compound; space group; system; method; result
Bi2Sb4SeTe8; C2/m; sheet, 2 layers; HSEsol; ionisation energy 5.2 eV
Fe11Si5; Pm-3m; Mo_Fe (next to 3 Fe and 5 Si), 1/22 substitution; PET-OMat-S (machine-learned potential); substitutional energy 1.2 eV